Relaxed structures from a DFT study of As on Ga's site at the P core of the 30° Shockley partial in GaP (F-43m)

They can include metastable forms and reference structures, such as a clean host or a free molecule. Learned potentials proposed many of the starting structures, and made any amorphous part.

The defect in the dipole's cell (AsGa287P288, charge +2), relaxed in r2SCAN:
576
Lattice="20.6184 -18.908 0.9328 19.5518 18.908 -0.8187 0 0 15.4207" pbc="T T T"
P 12.016 9.047 -0.344
Ga 27.625 9.827 -0.277
P 16.523 5.886 -0.172
Ga 25.447 6.673 -0.198
P 18.737 9.028 -0.155
P 25.414 9.031 -0.202
Ga 14.261 9.828 -0.222
Ga 20.969 9.813 -0.151
P 14.288 12.19 -0.197
P 21.077 2.745 -0.066
Ga 16.663 3.539 -0.101
Ga 23.301 3.534 -0.092
P 23.226 5.89 -0.145
Ga 18.772 6.671 -0.142
P 20.97 12.173 -0.117
Ga 16.531 12.972 -0.125
Ga 23.191 12.957 -0.145
P 23.215 15.319 -0.073
Ga 21.206 0.391 0.044
P 16.595 15.331 -0.041
Ga 18.836 16.133 -0.017
P 12.45 -0.434 0.134
As 14.6 0.39 0.057
Ga 25.833 -2.745 0.229
Ga 12.511 -2.869 0.281
P 28.168 -6.667 0.387
Ga 10.32 -6.069 0.449
P 30.428 -3.448 0.387
Ga 30.409 -5.833 0.48
P 10.348 -3.741 0.453
P 8.073 -6.735 0.569
Ga 5.865 -2.794 0.687
Ga 32.697 -2.701 0.827
P 5.936 -0.413 0.816
Ga 3.775 0.426 0.925
P 39.649 -0.407 1.06
Ga 37.444 0.395 1.119
P 32.872 -0.357 1.23
P 4.061 2.775 1.155
Ga 6.321 3.552 1.219
P 6.381 5.911 1.317
Ga 33.166 3.598 1.441
P 33.2 5.949 1.477
Ga 8.629 6.675 1.501
P 9.239 -0.604 1.61
P 10.972 2.711 1.625
P 30.954 2.883 1.607
P 13.17 5.885 1.648
Ga 28.761 6.725 1.609
P 28.743 9.073 1.63
Ga 10.892 9.865 1.559
P 26.561 5.901 1.722
Ga 15.407 6.684 1.747
P 15.387 9.039 1.717
Ga 24.305 9.812 1.735
P 24.409 2.747 1.84
Ga 13.183 3.532 1.787
Ga 26.622 3.538 1.775
P 19.889 5.894 1.795
Ga 22.118 6.676 1.783
P 22.082 9.032 1.773
Ga 17.626 9.823 1.771
P 17.639 12.182 1.804
P 24.297 12.17 1.764
Ga 19.87 12.97 1.821
P 28.887 -0.392 1.88
Ga 24.542 0.39 1.937
P 17.74 2.76 1.859
Ga 19.978 3.544 1.855
P 19.921 15.33 1.902
Ga 22.146 16.13 1.883
P 15.652 -0.393 2.042
P 22.325 -0.404 1.974
Ga 11.289 0.414 2.045
Ga 17.909 0.421 1.971
P 18.013 -16.144 2.122
Ga 20.234 -15.345 2.09
P 20.239 -3.547 2.11
Ga 15.771 -2.821 2.119
Ga 22.468 -2.762 2.11
P 20.295 -12.983 2.165
Ga 15.863 -12.19 2.222
Ga 22.524 -12.196 2.175
P 15.867 -9.83 2.246
P 22.549 -9.834 2.203
Ga 18.088 -9.054 2.205
Ga 24.783 -9.05 2.245
P 18.07 -6.69 2.191
P 24.778 -6.688 2.219
Ga 20.295 -5.91 2.173
P 13.567 -3.573 2.236
P 26.974 -3.534 2.198
Ga 29.208 -2.709 2.238
Ga 30.942 0.625 2.24
Ga 13.61 -5.95 2.267
Ga 27.015 -5.894 2.288
Ga 9.192 -2.896 2.312
P 29.277 -9.858 2.391
Ga 11.418 -9.086 2.37
P 11.401 -6.73 2.399
P 31.535 -6.666 2.442
Ga 6.958 -5.962 2.511
P 6.979 -3.606 2.561
Ga 7.212 0.4 2.637
Ga 33.787 -5.909 2.653
P 33.841 -3.549 2.736
Ga 36.107 -2.777 2.827
P 2.745 -0.408 2.856
Ga 0.541 0.404 2.915
P 36.342 -0.419 3.029
Ga 34.148 0.36 3.127
P 7.496 2.716 3.133
P 34.25 2.752 3.326
Ga 32.097 6.714 3.424
Ga 9.761 3.462 3.487
Ga 29.889 3.693 3.546
P 9.771 5.843 3.457
P 29.858 6.017 3.538
P 12.018 9.04 3.508
Ga 12.009 6.664 3.562
Ga 14.259 9.831 3.634
Ga 27.633 9.83 3.576
P 14.355 2.76 3.721
P 27.729 2.756 3.696
P 16.533 5.898 3.687
P 23.231 5.892 3.709
Ga 18.771 6.681 3.717
Ga 25.451 6.681 3.655
P 18.744 9.037 3.7
P 25.417 9.039 3.652
Ga 20.975 9.821 3.705
P 14.28 12.195 3.66
P 20.982 12.182 3.737
Ga 16.523 12.972 3.734
Ga 23.206 12.969 3.709
Ga 27.804 0.373 3.825
P 21.08 2.747 3.791
Ga 16.6 3.548 3.766
Ga 23.3 3.534 3.762
P 16.578 15.332 3.823
P 23.259 15.335 3.779
Ga 18.816 16.131 3.842
P 18.986 -0.403 3.908
P 25.604 -0.405 3.903
Ga 21.21 0.392 3.885
P 21.335 -16.137 4.011
Ga 23.569 -15.338 4.022
Ga 19.122 -2.763 4.024
Ga 14.425 0.427 3.972
Ga 16.904 -15.352 4.066
P 16.962 -12.986 4.134
P 23.639 -12.978 4.105
Ga 19.182 -12.198 4.101
P 19.198 -9.833 4.13
Ga 21.426 -9.05 4.127
P 21.411 -6.688 4.11
Ga 16.95 -5.914 4.114
Ga 23.644 -5.908 4.132
P 16.9 -3.537 4.059
P 23.588 -3.548 4.061
Ga 25.821 -2.754 4.092
P 12.217 -0.421 4.055
Ga 25.877 -12.193 4.169
P 25.914 -9.828 4.186
Ga 14.758 -9.062 4.185
P 14.738 -6.701 4.179
P 28.171 -6.663 4.241
P 30.442 -3.444 4.238
Ga 12.429 -2.782 4.153
P 12.546 -9.848 4.267
Ga 28.156 -9.038 4.292
Ga 10.257 -5.913 4.317
Ga 30.414 -5.83 4.332
P 10.218 -3.515 4.329
P 8.06 -6.721 4.426
Ga 5.934 -2.789 4.537
P 6.19 -0.421 4.633
Ga 32.734 -2.732 4.669
Ga 3.938 0.399 4.749
Ga 31.011 0.622 4.722
P 39.587 -0.408 4.929
Ga 37.384 0.397 5.001
P 4.088 2.761 5
P 33.062 -0.413 5.075
Ga 6.338 3.54 5.06
P 6.392 5.904 5.16
Ga 33.187 3.604 5.277
P 33.208 5.953 5.333
Ga 8.636 6.674 5.347
P 30.989 2.868 5.425
Ga 10.893 9.865 5.41
P 10.936 2.679 5.505
P 13.15 5.884 5.52
Ga 28.755 6.733 5.488
P 28.74 9.078 5.493
Ga 13.177 3.525 5.614
Ga 26.611 3.542 5.612
P 19.89 5.893 5.648
P 26.556 5.904 5.577
Ga 15.394 6.68 5.599
Ga 22.117 6.673 5.636
P 15.385 9.038 5.571
P 22.08 9.029 5.628
Ga 17.624 9.822 5.625
Ga 24.302 9.806 5.591
P 24.289 12.163 5.625
P 29.063 -0.342 5.727
P 24.4 2.747 5.696
P 17.733 2.754 5.699
Ga 19.962 3.54 5.707
P 17.641 12.18 5.655
Ga 19.872 12.97 5.672
P 19.926 15.331 5.747
Ga 22.151 16.136 5.723
P 15.673 -0.405 5.822
P 22.29 -0.405 5.84
Ga 17.877 0.404 5.816
Ga 24.5 0.389 5.813
Ga 20.222 -15.342 5.948
P 17.999 -16.142 5.98
P 20.29 -12.979 6.022
Ga 22.519 -12.188 6.031
P 18.062 -6.679 6.048
Ga 20.288 -5.905 6.03
P 13.573 -3.571 6.049
P 20.226 -3.543 5.969
Ga 15.771 -2.767 5.977
Ga 22.454 -2.761 5.967
Ga 15.868 -12.185 6.076
P 15.869 -9.826 6.106
P 22.548 -9.826 6.058
Ga 18.086 -9.045 6.061
Ga 24.785 -9.042 6.102
P 24.784 -6.678 6.075
Ga 13.612 -5.936 6.106
Ga 27.024 -5.881 6.142
P 26.995 -3.516 6.05
Ga 29.236 -2.677 6.087
Ga 11.151 0.378 6.063
P 29.28 -9.859 6.242
Ga 11.417 -9.087 6.194
P 11.405 -6.735 6.191
P 31.533 -6.665 6.297
Ga 6.948 -5.975 6.378
Ga 9.149 -2.89 6.378
Ga 33.783 -5.906 6.517
P 6.947 -3.626 6.455
P 33.829 -3.545 6.614
P 2.767 -0.4 6.649
Ga 36.091 -2.766 6.694
Ga 0.561 0.404 6.724
Ga 7.074 0.416 6.684
P 36.275 -0.403 6.925
Ga 34.063 0.418 7.049
P 7.454 2.743 7.01
P 9.146 -0.596 7.063
P 34.238 2.783 7.193
Ga 9.737 3.48 7.339
P 9.762 5.857 7.314
Ga 32.089 6.72 7.278
Ga 29.895 3.589 7.382
P 29.873 5.949 7.384
Ga 12.001 6.682 7.415
P 12.015 9.052 7.366
Ga 27.621 9.824 7.433
P 27.71 2.772 7.541
P 16.536 5.904 7.537
Ga 25.444 6.671 7.513
P 25.411 9.028 7.509
Ga 14.261 9.831 7.488
P 14.288 12.193 7.513
Ga 27.875 0.419 7.617
P 14.374 2.749 7.555
P 21.072 2.744 7.645
Ga 23.293 3.532 7.619
Ga 16.6 3.554 7.602
P 23.224 5.889 7.566
Ga 18.771 6.683 7.568
P 18.742 9.037 7.555
Ga 20.971 9.818 7.56
P 20.97 12.176 7.593
Ga 16.531 12.974 7.585
Ga 23.19 12.959 7.565
P 23.211 15.319 7.638
P 25.656 -0.393 7.728
P 16.595 15.332 7.669
Ga 18.836 16.134 7.693
P 12.467 -0.444 7.85
P 18.959 -0.398 7.774
Ga 14.613 0.408 7.762
Ga 21.18 0.389 7.755
P 21.34 -16.138 7.856
Ga 16.904 -15.348 7.928
Ga 23.575 -15.34 7.864
P 16.882 -3.54 7.916
P 23.593 -3.54 7.912
Ga 19.101 -2.756 7.883
Ga 25.827 -2.745 7.939
P 16.961 -12.983 7.991
P 23.642 -12.98 7.951
Ga 19.181 -12.193 7.958
Ga 25.882 -12.202 8.015
P 19.199 -9.827 7.985
P 25.915 -9.835 8.038
Ga 14.746 -9.057 8.041
Ga 21.427 -9.046 7.983
P 14.722 -6.694 8.034
P 21.413 -6.683 7.964
Ga 16.938 -5.906 7.974
Ga 23.646 -5.901 7.986
Ga 12.482 -2.813 7.988
P 12.526 -9.829 8.122
Ga 28.156 -9.042 8.144
P 28.168 -6.667 8.097
P 30.428 -3.45 8.097
Ga 10.311 -6.067 8.16
Ga 30.41 -5.835 8.189
P 10.342 -3.749 8.165
P 8.067 -6.741 8.28
Ga 5.859 -2.79 8.397
Ga 32.697 -2.702 8.537
P 5.904 -0.411 8.532
Ga 3.755 0.427 8.638
P 39.649 -0.406 8.771
Ga 37.443 0.395 8.829
P 32.874 -0.358 8.94
P 4.054 2.775 8.864
Ga 6.315 3.552 8.924
P 6.38 5.911 9.027
Ga 33.166 3.598 9.151
P 33.2 5.949 9.186
Ga 8.628 6.676 9.203
P 9.206 -0.603 9.325
P 10.978 2.705 9.326
P 30.954 2.881 9.317
Ga 28.76 6.724 9.319
P 28.742 9.071 9.34
Ga 10.892 9.864 9.269
Ga 13.196 3.551 9.423
P 13.161 5.903 9.366
P 26.56 5.899 9.432
Ga 15.402 6.69 9.446
P 15.388 9.045 9.428
Ga 24.303 9.81 9.445
P 24.406 2.746 9.549
P 17.726 2.753 9.549
Ga 26.619 3.537 9.485
P 19.887 5.892 9.503
Ga 22.115 6.674 9.493
P 22.081 9.031 9.483
Ga 17.626 9.826 9.48
P 17.639 12.185 9.515
P 24.295 12.168 9.475
Ga 19.87 12.971 9.532
P 28.887 -0.393 9.588
Ga 24.532 0.389 9.648
Ga 19.956 3.539 9.559
P 19.921 15.332 9.613
Ga 22.145 16.131 9.595
P 22.312 -0.403 9.686
Ga 11.286 0.385 9.687
Ga 17.861 0.403 9.699
P 18.013 -16.144 9.832
Ga 20.233 -15.344 9.799
P 20.229 -3.541 9.818
Ga 15.768 -2.763 9.841
Ga 22.458 -2.759 9.82
P 15.65 -0.401 9.753
P 20.295 -12.982 9.874
Ga 15.863 -12.188 9.932
Ga 22.524 -12.195 9.884
P 22.548 -9.833 9.911
Ga 18.084 -9.044 9.916
P 18.062 -6.677 9.901
P 24.777 -6.687 9.928
Ga 20.289 -5.903 9.883
P 13.569 -3.567 9.929
P 26.973 -3.534 9.906
Ga 29.208 -2.71 9.947
Ga 30.943 0.622 9.948
P 15.867 -9.828 9.955
Ga 24.783 -9.049 9.954
Ga 13.607 -5.933 9.971
Ga 27.014 -5.894 9.998
Ga 9.182 -2.894 10.012
P 29.277 -9.857 10.1
Ga 11.417 -9.085 10.08
P 11.402 -6.731 10.106
P 31.535 -6.666 10.154
Ga 6.955 -5.964 10.22
P 6.972 -3.61 10.271
Ga 7.206 0.394 10.338
Ga 33.788 -5.909 10.364
P 33.842 -3.549 10.447
Ga 36.107 -2.777 10.538
P 2.738 -0.407 10.573
Ga 0.537 0.404 10.63
P 36.343 -0.419 10.74
Ga 34.148 0.36 10.838
P 7.486 2.714 10.839
P 34.25 2.752 11.036
Ga 32.097 6.713 11.134
Ga 9.747 3.468 11.155
P 9.767 5.847 11.165
P 29.859 6.015 11.248
P 12.017 9.043 11.226
Ga 29.89 3.69 11.256
Ga 12.005 6.669 11.265
Ga 14.259 9.831 11.344
Ga 27.632 9.828 11.285
P 14.352 2.76 11.396
P 27.728 2.755 11.405
Ga 16.598 3.548 11.448
P 16.531 5.898 11.39
P 23.23 5.891 11.419
Ga 18.77 6.68 11.421
Ga 25.45 6.68 11.365
P 18.743 9.036 11.409
P 25.417 9.038 11.363
Ga 20.974 9.821 11.414
P 14.28 12.196 11.372
P 20.982 12.182 11.447
Ga 16.523 12.973 11.445
Ga 23.207 12.969 11.419
Ga 27.805 0.373 11.532
P 21.077 2.746 11.494
Ga 23.298 3.533 11.471
P 16.579 15.332 11.534
P 23.26 15.335 11.49
P 18.984 -0.403 11.626
P 25.605 -0.405 11.61
Ga 14.421 0.425 11.602
Ga 21.208 0.392 11.607
Ga 18.816 16.131 11.554
P 21.333 -16.137 11.722
Ga 23.567 -15.337 11.732
Ga 19.121 -2.762 11.74
P 12.215 -0.426 11.734
Ga 16.905 -15.352 11.776
P 16.962 -12.986 11.843
P 23.638 -12.977 11.815
Ga 19.182 -12.198 11.81
P 19.198 -9.833 11.837
Ga 21.426 -9.051 11.836
P 21.411 -6.688 11.817
Ga 16.948 -5.909 11.834
Ga 23.644 -5.908 11.842
P 16.896 -3.532 11.771
P 23.588 -3.549 11.768
Ga 12.429 -2.786 11.834
Ga 25.821 -2.755 11.801
Ga 25.876 -12.193 11.877
P 25.913 -9.828 11.896
Ga 14.758 -9.062 11.894
P 14.736 -6.701 11.883
P 30.442 -3.444 11.947
P 12.546 -9.849 11.976
Ga 28.155 -9.038 12.001
P 28.171 -6.663 11.951
Ga 10.257 -5.916 12.02
Ga 30.414 -5.83 12.043
P 10.219 -3.518 12.029
P 8.059 -6.723 12.134
Ga 5.936 -2.79 12.246
P 6.197 -0.421 12.343
Ga 32.734 -2.733 12.38
Ga 31.012 0.619 12.431
Ga 3.942 0.399 12.462
P 39.586 -0.408 12.645
Ga 37.383 0.397 12.714
P 4.088 2.761 12.711
P 33.063 -0.414 12.786
Ga 6.337 3.542 12.764
P 6.389 5.905 12.871
Ga 33.187 3.603 12.987
P 33.208 5.952 13.043
P 30.99 2.865 13.135
Ga 8.632 6.675 13.053
Ga 10.891 9.867 13.123
P 10.914 2.694 13.2
Ga 13.146 3.516 13.244
P 13.154 5.876 13.239
Ga 28.756 6.731 13.199
P 28.741 9.077 13.203
Ga 26.612 3.542 13.321
P 26.556 5.904 13.287
Ga 15.399 6.674 13.3
Ga 22.118 6.673 13.346
P 15.384 9.032 13.283
P 22.081 9.029 13.338
Ga 17.624 9.818 13.334
Ga 24.303 9.807 13.301
P 24.292 12.164 13.336
P 29.064 -0.343 13.435
P 24.401 2.747 13.404
P 17.738 2.757 13.394
Ga 19.977 3.541 13.412
P 19.889 5.892 13.356
P 17.641 12.177 13.366
Ga 19.872 12.969 13.382
Ga 22.153 16.135 13.434
P 15.661 -0.407 13.542
Ga 17.918 0.421 13.545
Ga 24.511 0.389 13.524
P 19.928 15.33 13.458
P 22.303 -0.408 13.551
P 17.999 -16.142 13.691
Ga 20.223 -15.342 13.658
P 20.291 -12.98 13.731
Ga 22.519 -12.189 13.742
Ga 20.293 -5.912 13.741
P 13.567 -3.58 13.744
P 20.235 -3.549 13.677
Ga 15.772 -2.821 13.707
Ga 22.463 -2.764 13.678
Ga 11.153 0.401 13.698
Ga 15.868 -12.187 13.786
P 15.869 -9.828 13.815
P 22.549 -9.827 13.767
Ga 18.089 -9.052 13.77
Ga 24.785 -9.043 13.812
P 18.067 -6.688 13.757
P 24.785 -6.68 13.784
Ga 13.613 -5.954 13.812
P 26.996 -3.517 13.759
Ga 29.237 -2.677 13.797
Ga 11.418 -9.091 13.903
P 11.404 -6.737 13.897
Ga 27.025 -5.882 13.852
P 29.279 -9.858 13.953
P 31.532 -6.664 14.01
Ga 6.953 -5.974 14.086
Ga 9.162 -2.896 14.074
Ga 33.783 -5.906 14.228
P 6.955 -3.623 14.165
P 33.829 -3.545 14.325
Ga 36.091 -2.766 14.405
P 2.775 -0.401 14.363
Ga 0.566 0.404 14.437
Ga 7.1 0.418 14.385
P 36.274 -0.404 14.637
P 7.458 2.745 14.718
P 9.192 -0.598 14.768
Ga 34.063 0.418 14.76
P 34.238 2.783 14.903
Ga 9.731 3.489 15.049
P 9.759 5.86 15.026
Ga 32.089 6.718 14.988
Ga 29.897 3.588 15.091
P 29.873 5.948 15.094
Ga 11.998 6.676 15.128
Ga 27.881 0.418 15.327
P 14.383 2.742 15.278
P 27.711 2.771 15.251
P 25.664 -0.393 15.439
P 18.982 -0.408 15.483
P 21.342 -16.138 15.567
Ga 16.904 -15.348 15.639
Ga 23.577 -15.34 15.576
P 16.901 -3.559 15.628
P 23.599 -3.543 15.622
Ga 19.124 -2.77 15.594
P 16.961 -12.983 15.702
P 23.642 -12.98 15.662
Ga 19.182 -12.197 15.668
Ga 25.882 -12.202 15.727
P 19.202 -9.833 15.694
P 25.914 -9.835 15.749
Ga 21.429 -9.05 15.693
P 14.723 -6.698 15.744
P 21.417 -6.688 15.674
Ga 16.946 -5.934 15.686
Ga 23.65 -5.904 15.696
P 12.526 -9.83 15.832
Ga 14.747 -9.064 15.751
Ga 28.155 -9.043 15.856
